First-principles data

Calculations on the gas-phase reaction MoO2BrF + HF → MoO2F2 + HBr with ωB97X-D3(BJ) yield a length of the reacting Mo–Br bond in the first reactant of 2.39 Å, a Mayer's bond order for the reacting molybdenum-bromine bond in the first-listed reactant of 1.02, a q_Hirshfeld(Mo) in the first reactant of 0.96 e, a length of the hydrogen–fluorine bond that reacts in the second reactant of 0.93 Å and a MBO(H–F) for the reacting bond in the second reactant of 0.97.